First-principles data

* alpha-aluminium oxide (R-3c, No. 167), pair made of a chlorine-for-oxygen substitution and a vacant oxygen site, energetically preferred configuration in each charge state: r2SCAN meta-GGA (remark: the pair may not be bound; its two charges lie on unlike sites or axes; not checked against measurements) transition level ε(+/2+) measured from the VBM 2.82 eV, pressure coefficient of ε(+2/+1) − EV -20 meV/GPa, d(EC − ET)/dp, +2/+1 level 69 meV/GPa
* ferroelectric orthorhombic zirconium oxide, lithium-for-zirconium substitution: r2SCAN with HSE06 band edges (remark: the host's gap may be too narrow; the carriers probably lie mostly on the host's atoms) transition level ε(3−/−) measured from the VBM 1.61 eV, transition level ε(3−/−) measured down from the CBM 3.89 eV
* β-trisilicon tetranitride, rhenium-for-silicon substitution: DD-RSH-CAM (remark: spin-orbit coupling matters here, and is left out; less sure for a partly filled d or f shell) transition level ε(4−/−) measured from the VBM 5.43 eV, transition level ε(4−/−) measured down from the CBM 1.45 eV
* zinc-blende BP (F-43m), W on B's site: DD-RSH-CAM (remark: spin-orbit coupling matters here, and is left out; less sure for a partly filled d or f shell) transition level ε(0/+) measured from the VBM 0.84 eV, transition level ε(0/+) measured down from the CBM 1.11 eV, transition level ε(−/0) measured from the VBM 1.46 eV, transition level ε(−/0) measured down from the CBM 0.49 eV
* cubic boron monoarsenide, fluorine-for-arsenic substitution: DD-RSH-CAM transition level ε(0/+) measured from the VBM 0.54 eV, transition level ε(0/+) measured down from the CBM 1.25 eV, transition level ε(−/0) measured from the VBM 1.31 eV, transition level ε(−/0) measured down from the CBM 0.49 eV
* BN (F-43m), interstitial Ni: G0W0 from r2SCAN + r2SCAN relaxation energies (remark: a lower state may be missing; less sure for a partly filled d or f shell; the host's gap may be too narrow; not converged with the cell's size; not checked against measurements) transition level ε(0/+) measured from the VBM 2.33 eV
* HfO2 (hafnium dioxide) (Pca2_1, No. 29), niobium-for-hafnium substitution: r2SCAN with HSE06 band edges (remark: less sure for a partly filled d or f shell; an unsure finite-size correction; the carriers may be the host's own; a charge may not be stable; the host's gap may be too narrow; this method missed its lab check) transition level ε(5−/4−) measured from the VBM 5.59 eV, transition level ε(5−/4−) measured down from the CBM 0.49 eV
* wurtzite AlN (P63mc), C on N's site, net spin 0 μB at charge +5 and 1 μB at charge +4, in a metastable form at charge +4: DD-r2SCAN (remark: it has rearranged away from the named sites; an unsure charge correction) transition level ε(4+/5+) measured from the VBM 0.84 eV, transition level ε(4+/5+) measured down from the CBM 5.81 eV
* extra Sn atom in amorphous sp²-bonded BN, lowest-energy site per supercell, averaged over supercells: r2SCAN meta-GGA (remark: not checked against measurements; the glass is a bond-switching model; the guest binds to a flaw of the glass in some cells; an electronic state is unsure; charge or spin leaves the guest in some cells) transition level ε(0/+) measured from the VBM 1.20 eV
* wurtzite gallium(III) nitride (P6_3mc, No. 186), silicon interstitial: G0W0 from r2SCAN + r2SCAN relaxation energies (remark: a lower state may be missing; an unsure finite-size correction; the host's gap may be too narrow; not converged with the cell's size; not checked against measurements) transition level ε(2+/4+) measured from the VBM 1.55 eV
* alpha-quartz SiO2 (P3221), Zn on Si's site, net spin 2 μB at charge +2 and 1 μB at charge +1: HSE06 hybrid DFT (remark: it has rearranged away from the named sites; the same atoms are lower as another defect; the spin is unsure) transition level ε(+/2+) measured from the VBM 0.16 eV, transition level ε(+/2+) measured down from the CBM 7.66 eV
* rhombohedral yttrium oxide fluoride (R-3m, No. 166), phosphorus interstitial: DD-RSH-CAM (remark: a lower state may be missing; the host's gap may be too wide; this method missed its lab check) transition level ε(+/3+) measured from the VBM 4.99 eV, transition level ε(+/3+) measured down from the CBM 3.53 eV, transition level ε(−/+) measured from the VBM 5.16 eV, transition level ε(−/+) measured down from the CBM 3.36 eV, transition level ε(3−/−) measured from the VBM 6.03 eV, transition level ε(3−/−) measured down from the CBM 2.49 eV